Crystal, Symmetry, System, Method, Ionization potential [eV]
strontium metavanadate (SrV2O6), No. 15, "(001)-oriented surface, 8.4 Å slab", HSE06, 7.69